{"formula": "TiV3O8", "sg": "P2/m, no. 10", "case": "point defect Sc_{V} (site 2 of 2), 8.33% Sc", "xc": "DFT (r2SCAN)", "density of states within about 0.4 eV of the Fermi level [states/eV per atom]": 0.352, "spin polarisation near the Fermi level [%]": 99.54, "net spin moment of the cell [μB]": 10, "largest spin moment on one atom [μB]": 0.939}
{"formula": "Ga2Al2N3P", "sg": "P3m1, no. 156", "xc": "DFT-PBEsol", "density of states within about 0.4 eV of the Fermi level [states/eV per atom]": 0.062}
{"formula": "Ta2NbWCo12", "sg": "I4/mmm, no. 139", "xc": "DFT-PBEsol", "density of states within about 0.4 eV of the Fermi level [states/eV per atom]": 0.978, "energy of mixing from TaNbCo6 and TaWCo6 in the P4/mmm structure [meV/atom]": -3.109}
{"formula": "SnPb3CGe3", "sg": "Amm2, no. 38", "xc": "LAK", "density of states within about 0.4 eV of the Fermi level [states/eV per atom]": 0.228}
{"formula": "Hf2Zr2C3N", "sg": "R-3m, no. 166", "case": "point defect Cl_{C} (next to 3 Hf and 3 Zr), 1 in 12", "xc": "DFT-PBEsol", "density of states within about 0.4 eV of the Fermi level [states/eV per atom]": 0.250}
{"formula": "Hf3Se5Te", "sg": "P3m1, no. 156", "case": "neutral point defect V_{Hf} (site 1 of 3), 36-atom cell", "xc": "PBE+D3(BJ)", "density of states within about 0.4 eV of the Fermi level [states/eV per atom]": 0.206}
{"formula": "Heusler TiRu2Al", "case": "neutral point defect V_{Ru}, 32-atom cell", "xc": "DFT (r2SCAN)", "remark": "doubtful", "density of states within about 0.4 eV of the Fermi level [states/eV per atom]": 0.677}
{"formula": "TaWSSe3", "sg": "P3m1", "case": "neutral S interstitial, 24-atom cell", "xc": "DFT (LDA)", "remark": "doubtful: the average over energy may be far from the value at the Fermi level itself, and can even change the other way", "density of states within about 0.4 eV of the Fermi level [states/eV per atom]": 0.307}
{"formula": "orthorhombic PdGe", "xc": "WC", "density of states within about 0.4 eV of the Fermi level [states/eV per atom]": 0.281}
{"formula": "B1 TaC", "case": "neutral point defect V_{C}, 32-atom cell", "xc": "DFT-PBEsol", "density of states within about 0.4 eV of the Fermi level [states/eV per atom]": 0.325}
{"formula": "TaW2MoP4", "sg": "Pmm2, no. 25", "case": "point defect Nb_{W} (site 2 of 2), 25% Nb", "xc": "DFT (r2SCAN)", "density of states within about 0.4 eV of the Fermi level [states/eV per atom]": 0.406}
{"formula": "WVSi4", "sg": "P-1, no. 2", "xc": "DFT (r2SCAN)", "density of states within about 0.4 eV of the Fermi level [states/eV per atom]": 0.301}
{"formula": "LiNbO3-type InFeO3", "sg": "R3c", "case": "Cd substituting for Fe, 12.5% Cd", "xc": "AM05", "remark": "not the ground state", "density of states within about 0.4 eV of the Fermi level [states/eV per atom]": 0.455, "spin polarisation near the Fermi level [%]": -32.52, "net spin moment of the cell [μB]": 33.5, "largest spin moment on one atom [μB]": 3.934}
{"formula": "Cu3Ti-type Cu3Sn", "case": "point defect Bi_{Sn}, 25% Bi", "xc": "DFT-PBEsol", "density of states within about 0.4 eV of the Fermi level [states/eV per atom]": 0.253}
{"formula": "C16 Zr2Ni", "case": "neutral point defect V_{Ni}, 24-atom cell", "xc": "DFT-PBE", "density of states within about 0.4 eV of the Fermi level [states/eV per atom]": 1.204}
{"formula": "LaPd2Ge2", "sg": "I4/mmm, no. 139", "xc": "rSCAN", "density of states within about 0.4 eV of the Fermi level [states/eV per atom]": 0.533}